{"formula": "chalcopyrite CuGaS2", "xc": "HSE06", "ρ_calc [g/cc]": 4.337, "mean nearest-neighbor separation [angstrom]": 2.298, "a-axis lattice constant [angstrom]": 5.360, "unit cell dimension c [angstrom]": 10.52, "⟨dNN⟩ (Cu site, 4-fold coordination) [angstrom]": 2.324, "experiment": "density = 4.35 g/cm³ (gallite, calculated from X-ray cell), a = 5.349, c = 10.47 Å (chalcopyrite)"}
{"formula": "Ag4HgGe2O7", "sg": "Cc", "xc": "MACE-MPA-0+D3(BJ) (machine-learned potential)", "remark": "without LO-TO splitting", "highest phonon wavenumber at q = 0 (without LO–TO splitting) [1/cm]": 679}
{"formula": "trigonal LaYCu2O4 (lanthanum yttrium copper oxide)", "sg": "P-3m1, No. 164", "xc": "r2SCAN", "bulk modulus K [GPa]": 117}
{"formula": "orthorhombic intermetallic MnCoZn4", "sg": "Immm, No. 71", "xc": "HSE12", "near-Fermi-level density of states (DOS, window half-width ≈ 0.2 eV) [states/eV per atom]": 0.203, "spin polarisation in the vicinity of the Fermi level [%]": -18.55, "largest on-site spin moment [μ_B]": 4.328}
{"formula": "orthorhombic BeAu2GeSe4", "sg": "Ama2, No. 40", "xc": "r2SCAN-L", "near-Fermi-level density of states (DOS, window half-width ≈ 0.4 eV) [states/eV per atom]": 0.398}
{"formula": "monoclinic intermetallic AuAg", "sg": "P2_1/m, No. 11", "xc": "PBEsol", "computed band gap [eV]": 0.0}
{"formula": "tetragonal Ba3Lu2O6 (barium lutetium oxide)", "sg": "I4/mmm, No. 139", "xc": "LAK", "remark": "doubtful: the cell isn't fully relaxed", "direction-averaged hole mass mh (harmonic mean) [m_0]": 1.737}
{"formula": "tetragonal intermetallic NdAuIn3", "sg": "I4mm, No. 107", "xc": "PBEsol+SOC", "near-Fermi-level density of states (DOS, window half-width ≈ 0.2 eV) [states/eV per atom]": 1.307, "largest on-site spin moment [μ_B]": 3.196, "magnitude of the largest atomic orbital magnetic moment [μ_B]": 2.083}
{"formula": "tetragonal intermetallic Fe3GaAl2", "sg": "P4/mmm, No. 123", "xc": "r2SCAN", "remark": "doubtful: it relaxed to a cell whose proportions differ from the given one's by over 8%", "C44 [GPa]": 57.22, "largest on-site spin moment [μ_B]": 2.264, "orbital magnetic moment of the most magnetic element [μ_B]": 0.034}
{"formula": "rhombohedral Al2PbZrO6 (aluminum lead zirconium oxide)", "sg": "R3, No. 146", "case": "R3 order with 23% unlike pairs", "xc": "PBEsol", "total energy with respect to the R3 configuration with 100% unlike-atom pairs [meV atom⁻¹]": 66.07}
{"formula": "Ca2TaIr4Si3", "sg": "P-4m2", "xc": "SevenNet-0 (machine-learned potential)", "ΔHf [eV per atom]": -0.8}
{"formula": "tetragonal intermetallic Nb2VPd12", "sg": "I4/m, No. 87", "xc": "SevenNet-0 (machine-learned potential)", "remark": "without LO-TO splitting", "highest phonon wavenumber at q = 0 (without LO–TO splitting) [1/cm]": 190}
{"formula": "monoclinic Ge2Sn2TeSSe2", "sg": "Cm, No. 8", "case": "at 0.5 GPa", "xc": "r2SCAN+rVV10", "volume change [%]": -2.118}
{"formula": "RhCo3N", "sg": "Pm-3m", "xc": "PBEsol", "near-Fermi-level density of states (DOS, window half-width ≈ 0.2 eV) [states/eV per atom]": 1.335, "spin polarisation in the vicinity of the Fermi level [%]": -49.92, "arithmetic mean of the Voigt and Reuss shear moduli [GPa]": 109.7, "E_VRH [GPa]": 286.0, "C11 [GPa]": 419.8, "C12 [GPa]": 154.2}
{"formula": "trigonal intermetallic SrCd2Bi2", "sg": "P-3m1, No. 164", "xc": "LDA", "C33 [GPa]": 63.91, "C44 [GPa]": 6.88, "Poisson's ratio νH in the Hill approximation": 0.364, "longitudinal sound velocity vl (polycrystalline) [km s⁻¹]": 2.779, "S-wave velocity of the polycrystalline material [km s⁻¹]": 1.284, "Debye temperature derived from elastic moduli [K]": 138.0}
{"formula": "orthorhombic intermetallic FePtPdNi", "sg": "Pmm2, No. 25", "xc": "PBEsol", "ΔHf [eV per atom]": -0.1}
{"formula": "cubic Pb2CoPO6", "sg": "Fm-3m, No. 225", "xc": "MS-B86bl", "volume [Å^3/atom]": 11}
{"formula": "hexagonal intermetallic TaNbPd6", "sg": "P-6m2, No. 187", "case": "+2% biaxial strain in the (11-20) plane", "xc": "r2SCAN", "a-axis lattice constant [angstrom]": 5.571, "unit cell dimension c [angstrom]": 4.741, "ρ_calc [g/cc]": 12.10, "mean nearest-neighbor separation [angstrom]": 2.709, "min. Pd–1NN distance [angstrom]": 2.701, "longest Pd bond length in the first coordination shell [angstrom]": 2.869}
{"formula": "tetragonal AgInZnGeTe4", "sg": "I-4, No. 82", "xc": "r2SCAN", "ΔHf [eV per atom]": -0.2}
{"formula": "WMoS3Se", "case": "free-standing 2D crystal, +2% uniaxial strain in its plane, at right angles to a shortest lattice vector, other dimensions held", "xc": "GW (G0W0 from r2SCAN)", "computed minimum direct band gap [eV]": 2.502}
{"formula": "orthorhombic intermetallic Ti6Nb3FeCo2", "sg": "Cmmm, No. 65", "xc": "PBEsol", "computed band gap [eV]": 0.0}
{"formula": "tetragonal BeCd3S4 (beryllium cadmium sulfide)", "sg": "I-42m, No. 121", "xc": "PBEsol", "Debye temperature derived from elastic moduli [K]": 279.6}
{"formula": "orthorhombic Sn3Si6C", "sg": "Imm2, No. 44", "xc": "r2SCAN", "longest Sn bond length in the first coordination shell [angstrom]": 2.565}
{"formula": "monoclinic Y4Si5Ge", "sg": "C2/m, No. 12", "case": "-0.5% uniaxial strain along [001]", "xc": "r2SCAN", "computed band gap [eV]": 0.0}
{"formula": "WMoO5", "sg": "Pmma", "xc": "r2SCAN", "near-Fermi-level density of states (DOS, window half-width ≈ 0.4 eV) [states/eV per atom]": 0.451}
{"formula": "TiCr5Ga2", "sg": "P-4m2", "case": "+1.5% uniaxial strain along [100]", "xc": "MS-PBEl", "near-Fermi-level density of states (DOS, window half-width ≈ 0.2 eV) [states/eV per atom]": 0.661}
{"formula": "tetragonal intermetallic Fe7Pt2Pd5", "sg": "P4/mmm, No. 123", "case": "on the lattice of Fe7Pt2Ni5", "xc": "LDA", "near-Fermi-level density of states (DOS, window half-width ≈ 0.4 eV) [states/eV per atom]": 0.971, "spin polarisation in the vicinity of the Fermi level [%]": -9.18, "largest on-site spin moment [μ_B]": 2.581}
{"formula": "Ni3AgCuGa3", "sg": "Pmm2", "xc": "PET-MAD-S 1.6 (machine-learned potential)", "volume [Å^3/atom]": 13}
{"formula": "cubic intermetallic LiTaOsSn", "sg": "F-43m, No. 216", "xc": "PBEsol", "volume [Å^3/atom]": 16}
{"formula": "NiTiO3", "sg": "R-3", "case": "R-3 order with 62% unlike pairs", "xc": "PET-OMat-S (machine-learned potential)", "remark": "not the ground state", "volume [Å^3/atom]": 11}
{"formula": "Cr2Co2C", "sg": "R-3m", "xc": "r2SCAN", "near-Fermi-level density of states (DOS, window half-width ≈ 0.2 eV) [states/eV per atom]": 0.851, "spin polarisation in the vicinity of the Fermi level [%]": -3.15, "largest on-site spin moment [μ_B]": 1.920}
{"formula": "rhombohedral In3Ga4SbAs6", "sg": "R3m, No. 160", "case": "-2% biaxial strain in the (0001) plane", "xc": "r2SCAN", "volume [Å^3/atom]": 25}